DFT results

With r2SCAN meta-GGA, we obtain for tetragonal Ti2PdZn [I4/mmm] a ΔE_f of -0.38 eV per atom.

With HSE06 hybrid DFT, we obtain for orthorhombic K2MnSe2 [Ibam] a computed band gap E_g of 3.27 eV.

Calculations on monoclinic Ba2Fe2O5 [C2/c] with r2SCAN+U yield a Fe–O nearest-neighbor distance of 1.81 Å and a Ba–O nearest-neighbor distance of 2.62 Å.

With r2SCAN meta-GGA, we obtain for tetragonal Mn5Si3 [I4/mcm] a net magnetization of 0.00 μB/atom.

With r2SCAN meta-GGA, we obtain for Ba2Mg6In [C2/m] an ε″ (interband, 0.5 eV) of 85, an ε″ (interband, 0.75 eV) of 60, an ε″ (interband, 1 eV) of 38, an ε″ (interband, 1.25 eV) of 30, an ε″ (interband, 1.5 eV) of 22 and an ε″ (interband, 2 eV) of 16.

Calculations on Cr2Mn4Ga3C3 [C2/c] with r2SCAN meta-GGA yield an average volume per atom of 11.7 A^3/atom.

Calculations on monoclinic Rb4U3O8(AsO4)2 [P21/m] with r2SCAN meta-GGA yield an electron effective mass along c of 29 mₑ.

Calculations on the 193Ir Mössbauer resonance in orthorhombic Sc5MgIr6 [Immm] with r2SCAN meta-GGA yield a mean isomer shift δ with respect to metallic iridium of 0.88 mm/s.

Calculations on hexagonal MnRuP [P-62m] with r2SCAN meta-GGA yield a real part of the relative permittivity at 633 nm of 13 and an imaginary part of the dielectric function at 633 nm of 21.

With HSE06 hybrid DFT, we obtain for rhombohedral FrPt2S3 [R-3m] a computed band gap E_g of 2.20 eV.

With r2SCAN+rVV10, we obtain for Na4CP2O7·2H2O [P-4] an in-plane (ab) electron effective mass of 42 mₑ.

Calculations on triclinic CrW3(PO4)6 [P1] with r2SCAN+U yield a rigidity modulus of 41.2 GPa, a Young's modulus of 101 GPa, a Poisson coefficient of 0.22, a calculated density of 4.21 g cm⁻³, a K of 59.6 GPa and a universal anisotropy index (5G_V/G_R + K_V/K_R − 6) of 1.6.

With r2SCAN meta-GGA, we obtain for monoclinic YAgS2 [P2/m] an effective mass of electrons of 0.84 mₑ.

With HSE06 hybrid DFT, we obtain for AgIrS2 [P21/m] a computed band gap E_g of 1.81 eV.

With r2SCAN+U, we obtain for rhombohedral Ni2HfGeO6 [R3] a magnetic ordering (Curie) temperature of 23 K, a T_MF of 37 K, a Weiss constant θ of -38 K and a magnon bandwidth W of 9.8 meV.

Calculations on Pd7SnBi2As2 [I4/mmm] with r2SCAN meta-GGA yield an As-4p N(E_F) per eV per As atom of 0.40.

Calculations on monoclinic Ba4SrBi3O12 [C2/m] with r2SCAN meta-GGA yield a barium 5p occupation number per atom of 5.9, a centre of gravity of the occupied Ba 5p states with respect to the Fermi energy of -11.75 eV, a bismuth 6s occupation number per atom of 1.1, a centre of gravity of the occupied Bi 6s states with respect to the Fermi energy of -9.41 eV, a bismuth 6p occupation number per atom of 1.2 and a centre of gravity of the occupied Bi 6p states with respect to the Fermi energy of -4.66 eV.

Calculations on monoclinic Th6AsP2S3 [C2/m] with r2SCAN meta-GGA yield a mean net atomic charge of Th from Bader analysis of 1.81 e, a mean net atomic charge of As from Bader analysis of -1.85 e, a mean net atomic charge of P from Bader analysis of -2.00 e and a mean net atomic charge of S from Bader analysis of -1.66 e.

Calculations on SrIn4Se7 [Pmn21] with HSE06 hybrid DFT yield a computed band gap E_g of 2.11 eV.

With r2SCAN+U+rVV10 shifted to the HSE06 gap, we obtain for monoclinic CsTlNiBr4 [P21/m] a direct absorption onset at α = 1 μm⁻¹ of 3.15 eV, a computed absorption onset relative to the band gap of 0.23 eV, a direct absorption onset at α = 10 μm⁻¹ of 5.20 eV, a direct optical absorption coefficient α at λ = 589 nm of 0.00 per μm and a maximum theoretical PV efficiency for a 0.5-micrometer-thick absorber (direct absorption only) of 3.1 %.

With r2SCAN+U+rVV10, we obtain for triclinic CsRbCo2Br8 [P-1] an electron DOS effective mass of 17 mₑ, an effective density of states at the conduction band edge at 300 K of 1.8e+21 per cm³, an energy offset of the next same-spin conduction band of 0.00 eV, an effective mass (holes) of 6.3 mₑ, a hole density-of-states effective mass of 6.9 mₑ and a valence band effective density of states N_v at 300 K of 4.5e+20 per cm³.

Calculations on monoclinic Ag4Al5 [Cm] with r2SCAN meta-GGA yield an unscreened Drude plasma energy of 6.69 eV, a lowest principal unscreened plasma frequency of 5.89 eV, a lowest plasmon excitation energy of 13.33 eV, a plasmonic quality factor −ε_1/ε_2 at 633 nm of 0.84, a solar absorptance at zero transmittance of 22 % and a visible light transmission (VLT) through a 10 nm film of 14 %.

With r2SCAN+rVV10, we obtain for rhombohedral ordered FrI0.5Cl0.5 [R-3m] an effective mass of electrons of 0.34 mₑ.

Calculations on AgGa(SeO4)2 [P-3] with r2SCAN meta-GGA yield a Se–O nearest-neighbor distance of 1.62 Å, a Ga–O nearest-neighbor distance of 1.96 Å and an Ag–O nearest-neighbor distance of 2.85 Å.

Calculations on tetragonal PdPt12Sn3 [P4/mmm] with r2SCAN meta-GGA yield a CIELAB lightness L* of 82, a CIELAB a* (+ red, − green) of -1, a CIELAB yellow-blue coordinate b* of 1 and a metric chroma C*_ab of 1.

Calculations on tetragonal Sr2Pd3GaSn4 [P-4m2] with r2SCAN meta-GGA yield an average volume per atom of 23.5 A^3/atom.

Calculations on Mg6PtCu2 [Immm] with r2SCAN meta-GGA yield a D(E_F) of 0.36 per eV per atom.

Calculations on MgAu5Al [P4/mmm] with r2SCAN meta-GGA yield an elastic stiffness C11 of 155 GPa, an elastic stiffness C12 of 96.0 GPa, an elastic stiffness C13 of 112 GPa, an elastic stiffness C33 of 154 GPa, an elastic stiffness C44 of 41.3 GPa and an elastic stiffness C66 of 15.7 GPa.

With r2SCAN meta-GGA, we obtain for monoclinic GeNb2O6 [Cc] a B_0 of 111 GPa.

With r2SCAN meta-GGA, we obtain for low tridymite (SiO2) [Cc] an effective mass of electrons of 0.56 mₑ. Measurements on SiO2 (amorphous) find an electron mass of 0.5 m_e (film, tunnelling effective mass, thermally grown thin oxide, Fowler-Nordheim tunnelling).

Calculations on hexagonal Ca3FeN3 [P63/m] with r2SCAN meta-GGA yield a B_0 of 85 GPa.

Calculations on tetragonal K5AgO2Te [P4/mmm] with r2SCAN+rVV10 yield an average volume per atom of 29.3 A^3/atom.